DFT results

PET-MAD-S 1.6 (machine-learned potential) gives CaY2Se4 in #227 an E_f of -2.2 eV per atom.